Calculated properties

Compound; Space group; System; Method; Remark; Result
MnRuRhGa; F-43m; -; r2SCAN + spin-orbit coupling; -; "orbital moment μ_L of Mn with magnetisation parallel to [1 −1 1] 0.028 μ_B; orbital moment μ_L of Ru with magnetisation parallel to [1 −1 1] -0.030 μ_B; orbital moment μ_L of Mn with magnetisation parallel to [110] 0.029 μ_B; orbital moment μ_L of Ru with magnetisation parallel to [110] -0.009 μ_B; orbital moment μ_L of Rh with magnetisation parallel to [110] 0.005 μ_B"
ordered SrPt3Ge0.5Si0.5; C2/m, No. 12; -; r²SCAN; -; Si quadrupolar asymmetry parameter η_Q 0.03
P10 Zn7; Fdd2, No. 43; -; r2SCAN + spin-orbit coupling; -; ratio of b-axis electrical conductivity to relaxation time at 900 K without doping 0.00021 ×10¹⁸ per Ω m s
rhombohedral LaAlO3; R-3c, No. 167; vacancy–hydrogen defect pair (V_O–H_i); HSE; -; "metastable triple donor level (+3/+2) above E_v 3.48 eV; metastable triple donor level (+3/+2) below E_c 1.98 eV"
cubic Ba3SnO (110)/trigonal SiO2 (10-10) junction; -; -; r2SCAN+rVV10; -; shortest film–substrate distance 2.09 Å
Cu1 Fe1 Sb1; C2/m, No. 12; -; r2SCAN + spin-orbit coupling; -; "MAE per unit volume 0.72 MJ/m³; magneto-crystalline anisotropy energy E_MCA 0.22 meV per magnetic atom"
B4 Bi2 Cu5 O14; P-1, No. 2; at 300 kelvin; r²SCAN; -; "percentage contribution of four-phonon processes to the scattering of heat-carrying phonons 11; 100 × κ_C/(κ_P + κ_C) 15"
alpha-quartz SiO2; P3221; Al on Si's site next to C on O's site; HSE; Al_Si–C_O(+3) may not be converged; "transition level (+3/+1) above E_v 2.06 eV; transition level (+3/+1) below E_c 5.75 eV"
Y4Pd2O; I4/mmm; -; r²SCAN; -; V/N 22 Å³/atom
B9 Ba3 In1 O18; P63/m, No. 176; electrons; r2SCAN + spin-orbit coupling; -; Seebeck coefficient S at T = 600 K and doping concentration 1e+21 cm⁻³ -21 μV K⁻¹
body-centered tetragonal In (110)/grossite CaAl4O7 (11-1) junction; -; -; r2SCAN+rVV10; this method failed a lab check: work of separation; work of separation W_sep 0.75 J m⁻²
Ga2 In2 Sn1; C2/m, No. 12; -; r²SCAN; -; hull distance 74 meV atom⁻¹